According to PBEsol+SOC, CrMoPt4 in P4/mmm, #123 has a density of states N(E) averaged over approximately E_F ± 0.4 eV of 0.875 states/eV per atom.

According to LDA, BaNa2 in P63/mmc, #194 has a density of states N(E) averaged over approximately E_F ± 0.4 eV of 0.783 states/eV per atom.

At the r²SCAN level, FePtNi10 in C2/m shows a density of states N(E) averaged over approximately E_F ± 0.4 eV of 0.950 states/eV per atom, a spin polarization near the Fermi level of -69.70 %, a largest normal-mode wavenumber at the simulation cell's Brillouin-zone center of 287.4 1/cm, a largest atomic spin magnetic moment of 3.247 μ_B and a mixing energy relative to FeNi5 and PtNi5 in the Cmmm structure of 8.152 meV atom⁻¹.

According to HSE03, AlN2Ta2V in P4/nmm, #129 has a density of states N(E) averaged over approximately E_F ± 0.4 eV of 0.329 states/eV per atom.

According to GGA-PBEsol, V6Mo3Al2Zn in Immm has a density of states N(E) averaged over approximately E_F ± 0.4 eV of 1.031 states/eV per atom, a G_H of 47.81 GPa, a Hill-averaged Young's modulus of 132.7 GPa, a largest normal-mode wavenumber at the simulation cell's Brillouin-zone center of 369.3 1/cm, a mixing energy relative to V2MoAl and V2MoZn in the Fm-3m structure of -1.017 meV atom⁻¹ and a Poisson's ratio from the Hill-averaged bulk and shear moduli of 0.388.

At the HSE level, Pt3Si in I4/mcm, #140 shows a density of states N(E) averaged over approximately E_F ± 0.4 eV of 0.235 states/eV per atom and a largest normal-mode wavenumber at the simulation cell's Brillouin-zone center of 398.3 1/cm.

At the GGA-PBEsol level, Co4NbTa4W2Zr in Amm2, #38 (+0.75% (001) biaxial strain) shows a density of states N(E) averaged over approximately E_F ± 0.4 eV of 0.940 states/eV per atom, a strain energy of 1.610 meV atom⁻¹ and an average in-plane stress (tensile positive) of 2.236 GPa.

According to rVV10, PtS3SnTe in Cm, #8 (remark: doubtful: it relaxed to a cell whose proportions differ from the given one's by over 8%) has a density of states N(E) averaged over approximately E_F ± 0.4 eV of 0.249 states/eV per atom.

At the LDA level, B2NiW in Pm, #6 shows a density of states N(E) averaged over approximately E_F ± 0.4 eV of 0.371 states/eV per atom and a mixing energy relative to WB and NiB in the Cmcm structure of 69.36 meV atom⁻¹.

At the HISS level, Al6CoIr2NbTi2 in Amm2, #38 shows a density of states N(E) averaged over approximately E_F ± 0.4 eV of 0.332 states/eV per atom and a mixing energy relative to Ti3CoIr2Al6 and Nb3CoIr2Al6 in the Cmmm structure of -13.13 meV atom⁻¹.

According to r2SCAN+SOC, AlAu2Cu9 in P-3m1, #164 has a density of states N(E) averaged over approximately E_F ± 0.4 eV of 0.306 states/eV per atom.

According to LDA, ReS5TeW2 in Cm, #8 has a density of states N(E) averaged over approximately E_F ± 0.4 eV of 0.364 states/eV per atom.

According to GGA-PBEsol, Ca2IrPtZn in Cm, #8 has a density of states N(E) averaged over approximately E_F ± 0.4 eV of 0.378 states/eV per atom and a largest normal-mode wavenumber at the simulation cell's Brillouin-zone center of 239.9 1/cm.

According to HSEsol, C6VZr5 in P-3m1, #164 (fixed Ta5VC6 cell) has a density of states N(E) averaged over approximately E_F ± 0.4 eV of 0.185 states/eV per atom.

At the r²SCAN level, BaAuGe3 in I4mm shows a density of states N(E) averaged over approximately E_F ± 0.4 eV of 0.248 states/eV per atom and a largest normal-mode wavenumber at the simulation cell's Brillouin-zone center of 198.0 1/cm.

According to r²SCAN, CdGaInSrZn in C2, #5 has a density of states N(E) averaged over approximately E_F ± 0.4 eV of 0.398 states/eV per atom, a largest normal-mode wavenumber at the simulation cell's Brillouin-zone center of 190.8 1/cm and a mixing energy relative to SrZnInGa2 and SrZnInCd2 in the Imm2 structure of 36.34 meV atom⁻¹.

According to GGA-PBEsol, AgAl6CuTa4 in C2/m, #12 has a density of states N(E) averaged over approximately E_F ± 0.4 eV of 0.425 states/eV per atom, a G_H of 79.76 GPa, a Hill-averaged Young's modulus of 204.0 GPa, a Poisson's ratio from the Hill-averaged bulk and shear moduli of 0.279, a polycrystalline longitudinal sound velocity of 5.282 km s⁻¹ and a speed of sound (shear waves, polycrystal) of 2.925 km s⁻¹.

According to r²SCAN, ordered Ca2LaAl0.5In0.5O in I4/mmm, #139 has a density of states N(E) averaged over approximately E_F ± 0.4 eV of 0.246 states/eV per atom and a largest normal-mode wavenumber at the simulation cell's Brillouin-zone center of 323.1 1/cm.

At the HSE12 level, CuO2Sr in Cmmm, #65 shows a density of states N(E) averaged over approximately E_F ± 0.4 eV of 0.135 states/eV per atom.

At the TM level, ordered Zr0.5Ti1.5N in Amm2, #38 shows a density of states N(E) averaged over approximately E_F ± 0.4 eV of 0.519 states/eV per atom and a mixing energy relative to Zr2N and Ti2N in the Pnnm structure of 38.36 meV atom⁻¹.

According to AM05, Ba3La3AlGa2Si3 in C2 (on the lattice of Ca3La3AlGa2Si3) has a density of states N(E) averaged over approximately E_F ± 0.4 eV of 0.683 states/eV per atom.

According to HSE, B4HfMg in P6/mmm, #191 ((2,2) superlattice) has a density of states N(E) averaged over approximately E_F ± 0.4 eV of 0.114 states/eV per atom.

According to optB88-vdW, B7N4Sb3 in I-4m2, #119 has a density of states N(E) averaged over approximately E_F ± 0.4 eV of 0.199 states/eV per atom.

At the TASK level, CdNSe3 in R-3, #148 shows a density of states N(E) averaged over approximately E_F ± 0.4 eV of 0.177 states/eV per atom.

According to r²SCAN, Hf3Rh6ZnGa2 in Immm has a density of states N(E) averaged over approximately E_F ± 0.4 eV of 0.521 states/eV per atom and a largest normal-mode wavenumber at the simulation cell's Brillouin-zone center of 204.4 1/cm.

At the HSE level, CuNiRuTa in P-1, #2 shows a density of states N(E) averaged over approximately E_F ± 0.4 eV of 0.209 states/eV per atom.

At the HSE level, La6AsP3Se2 in C2 (+2.4% biaxial strain in the (100) plane, other dimensions held) shows a density of states N(E) averaged over approximately E_F ± 0.4 eV of 0.289 states/eV per atom, a strain energy of 16.60 meV atom⁻¹ and an average in-plane stress (tensile positive) of 3.760 GPa.

According to HSE, LaLuIr4B4N2 in Cmmm has a density of states N(E) averaged over approximately E_F ± 0.4 eV of 0.109 states/eV per atom, a G_H of 104.5 GPa, a Hill-averaged Young's modulus of 275.9 GPa, a largest normal-mode wavenumber at the simulation cell's Brillouin-zone center of 1157 1/cm, a Poisson's ratio from the Hill-averaged bulk and shear moduli of 0.320 and a polycrystalline longitudinal sound velocity of 5.515 km s⁻¹.

At the M06-SX level, ordered Sn0.5Ge0.5Te in Pm, #6 shows a density of states N(E) averaged over approximately E_F ± 0.4 eV of 0.073 states/eV per atom.

At the r2SCAN+D3(BJ) level, NbWS4 in P2/m shows a density of states N(E) averaged over approximately E_F ± 0.4 eV of 0.455 states/eV per atom and a largest normal-mode wavenumber at the simulation cell's Brillouin-zone center of 407.6 1/cm.

According to GGA-PBEsol, LaS2Sc in P4/mmm, #123 has a density of states N(E) averaged over approximately E_F ± 0.4 eV of 0.627 states/eV per atom, a largest normal-mode wavenumber at the simulation cell's Brillouin-zone center of 332.5 1/cm and a mixing energy relative to ScS and LaS in the Fm-3m structure of 176.4 meV atom⁻¹.

At the r²SCAN level, S8TaV2W in Pmm2, #25 (+2.4% (010) biaxial strain, out-of-plane dimension fixed) shows a density of states N(E) averaged over approximately E_F ± 0.4 eV of 0.279 states/eV per atom, a spin polarization near the Fermi level of -28.18 % and a largest atomic spin magnetic moment of 1.336 μ_B.